Computed values

compound & case & method & remark & result \\
\hline
Ga$_{2}$O$_{3}$ with an amorphous structure & O atom (neighbours Ga at 1.83 Å (which has 4 O), Ga at 1.85 Å (4 O); 3.94 Å from the defect) at an O vacancy holding one H (charge -1; as H on metal; the missing O was bonded to 3 Ga; nearest metals Ga at 1.4 Å, Ga at 1.7 Å, Ga at 2.1 Å, Ga at 3.1 Å and Ga at 3.5 Å) & HSE06 on r2SCAN geometries & such values missed their lab check; a learned potential made the glass; metals trap two of the electrons & ¹⁷O C_Q 4.72 MHz; EFG tensor asymmetry 0.61 \\
monoclinic ZrO$_{2}$ & Ga substituting for Zr, charge +2, spin 3/2, about C1 symmetry, nucleus: O with 2 Zr at 2.05 to 2.11 Å and 1 O at 2.30 Å, 3.07 Å from the atom with the most spin & r2SCAN on HSE06 geometries & a lower, rearranged state exists & ¹⁷O quadrupole coupling constant -10.2 MHz; net spin within the atom's Voronoi cell 0.593 electrons \\
a-In–Ga–Zn–O with cation ratio In:Ga:Zn = 1:3:2 & Ga atom (with a share of the trapped electrons; neighbours O at 1.88, 1.90 and 2.03 Å; nearest metal Zn at 2.47 Å; 1.57 Å from the defect) at an O vacancy with one H 3.9 Å away (charge -1; as H on metal; the missing O was bonded to 1 Ga and 3 Zn; the metals nearest to the vacant site are Ga at 1.6 Å, Zn at 1.6 Å, Ga at 2.0 Å, Ga at 3.2 Å and Ga at 3.3 Å) & LAK on r2SCAN geometries & such values missed their lab check; a learned potential made the glass; it may ionize in a larger cell; metals trap two of the electrons, and in HSE06 such forms are almost never as stable as charge +1; the sign means little, as η is near 1 & C_Q(⁷¹Ga) -23.1 MHz; EFG tensor asymmetry 0.86 \\
bromellite (BeO) & Ta interstitial & r2SCAN with HSE06 band edges & a lower state may be missing; spin-orbit coupling matters here, and is left out; less sure for a partly filled d or f shell; a charge may not be stable; the host's gap may be too narrow; the guest may have taken a host atom's site & donor level (+/0) above E$_{v}$ 6.97 eV; donor level (+/0) below E$_{c}$ 2.60 eV \\
elementary step *Al(acac)Cl → *Al(acac) + *Cl on the Al/Ru termination of RuAl(110) & acac: acetylacetonate & r2SCAN+rVV10//rev-vdW-DF2 & this method puts whole depositions too far uphill; the slab's lower magnetic state isn't used & reaction energy relative to isolated adsorbed species, without coadsorbate interactions 0.64 eV \\
4H-SiC & Mg substituting for Si complexed with vanadium substituting for Si, 4H polytype, charge +1, Cs symmetry, atom: the defect's Mg, with 4 C as neighbours & r²SCAN & - & highest single-atom vibrational wavenumber with all other atoms frozen 377 cm^-1; second-highest vibrational wavenumber from the single-atom partial Hessian (all other atoms frozen) 349 cm^-1; lowest principal Einstein frequency of the atom with the rest of the lattice held fixed 304 cm^-1 \\
H-covered AlN(0001) & reaction N2H4(g) + H* → N2H3* + H2(g) (exchange with a surface group; the molecule's H atom bonds to the surface group's H atom, and the rest of the molecule stays on the surface) at a surface Al atom, H on three top atoms in four, 1.00 nm² cell & HSE06-D3(BJ)//r2SCAN+rVV10 & not checked against measurements; other bonds change too & reverse activation energy relative to the adsorbed products 0.59 eV \\
aqueous cleavage of the Si-Si bond of SiH(OSiH3)2-SiH3 (a cluster model of silicon's native oxide) by water (helped by NH3) & 3 further explicit waters, etchant at 1 mol/L, associative path & LC-ωPBE-D3(BJ)/SMD//B3LYP-D4 & this method missed its lab check & complexation free energy at 25 °C (reactant complex minus separated reactants) 33.6 kJ mol⁻¹; ΔG‡(TS1) vs. separated reactants (Si–O formation + H transfer, 25 °C) 48.0 kJ mol⁻¹; relative Gibbs energy of intermediate 1 (adduct, 25 °C, separated reactants = 0) 30.6 kJ mol⁻¹; ΔG(TS2, Si–Si cleavage) vs. separated reactants at 25 °C 61.5 kJ mol⁻¹; ΔG of the second intermediate vs. separated reactants (bond broken, new group bound to the center, 25 °C) 32.2 kJ mol⁻¹; relative free energy of the product complex (PC) at 25 °C, with the sum of the isolated reactants set to zero -94.5 kJ mol⁻¹ \\